DFT results

When cubic zirconium nitride [Fm-3m] (under [110] uniaxial compressive stress) is calculated with r²SCAN, the Zr-N bond length (most elongated or least shortened bond) under a compressive strain of 10% is 2.309 angstrom, the Zr-N bond length (most elongated or least shortened bond) under a compressive strain of 12% is 2.310 angstrom, the Zr-N bond length (most elongated or least shortened bond) under a compressive strain of 14% is 2.311 angstrom, the Zr-N bond length (most elongated or least shortened bond) under a compressive strain of 16% is 2.305 angstrom, the Zr-N bond length (most elongated or least shortened bond) under a compressive strain of 18% is 2.297 angstrom and the Zr-N bond length (most elongated or least shortened bond) under a compressive strain of 20% is 2.289 angstrom.